Computed values

1. MgAg2GeTe4 [I-42m]: r2SCANh cell volume per atom 31.9 Å^3/atom
2. Nb-Au-Al compound NbAuAl [I4mm]: DFT-PBEsol lowest optical phonon frequency at Γ (imaginary shown as negative) 114.6 cm^-1, phonon-limited basal-plane resistivity at 300 K 35.35 micro-ohm cm, ρ_c (phonon-limited, 300 K) 82.29 micro-ohm cm, e-ph coupling constant 0.768, mean free path l_e of conduction electrons at 300 K 4.007 nm
3. Ca-Mg-In compound CaMgIn2 [Fm-3m]: DFT-r2SCAN a-axis length 7.391 angstrom, ρ 4.838 g/cm3, ⟨d_NN⟩ 3.200 angstrom
4. BBaCu2P [I4mm]: DFT-r2SCAN intrinsic resistivity at 300 K 60.2 micro-ohm cm
5. Ni2B [C2/m]: revTPSS mean density of states in a window of roughly ±0.2 eV centred on E_F 0.465 states/eV per atom
6. AsB2P [P-4m2], ε_biax = +0.75% in the (100) plane: DFT-PBEsol (remark: without LO-TO splitting) maximum zone-center phonon frequency (no LO-TO splitting) 750 cm^-1
7. ZnSiN2 [R-3m]: PET-OMat-S+D3(BJ) (machine-learned potential) E_form -0.53 eV atom⁻¹
8. gold [R-3m]: rSCAN (remark: doubtful) E − E_fcc 0.22 meV atom⁻¹
9. calcium ruthenium oxide CaRuO4 [I4_1/a], +1% biaxial strain parallel to (001), zero out-of-plane strain: PBEsol+DMFT largest lasting magnetic moment of any d shell in the paramagnetic regime 1.242 Bohr magnetons, largest unscreened (instantaneous) d-shell local moment 1.933 Bohr magnetons
10. Ni-Co-Ga compound NiCo2Ga3 [P4/mmm]: DFT-PBEsol stiffness matrix element C33 208.2 GPa, stiffness matrix element C44 111.6 GPa, ν (Hill average) 0.347, longitudinal sound speed in the polycrystalline material 5.504 km/s, polycrystalline transverse sound velocity 2.662 km/s, θ_D^el 393.5 K
11. zirconium molybdenum nitride ZrMoN [P4/nmm]: SG4 bulk elastic modulus 264 GPa
12. Nb-Cu compound Nb2Cu3 [Immm]: DFT-PBEsol E_form 0.09 eV atom⁻¹
13. Ge2O6Ti [P-31m]: SevenNet-l3i5 (machine-learned potential) cell volume per atom 9.9 Å^3/atom
14. cesium potassium sulfide CsKS [P4/nmm]: DFT-r2SCAN directional harmonic mean hole mass ⟨1/m_h*⟩⁻¹ 1.857 m0
15. Sc-Sn compound ScSn [Cmcm]: DFT-r2SCAN lowest optical phonon frequency at Γ (imaginary shown as negative) 72.03 cm^-1
16. Pt2Se3Te [P3m1], [1-100] axis strained uniaxially by -1%: HSE06+D3(BJ) mean density of states in a window of roughly ±0.2 eV centred on E_F 0.215 states/eV per atom, elastic strain energy 0.953 meV atom⁻¹, uniaxial normal stress (compression negative) -1.497 GPa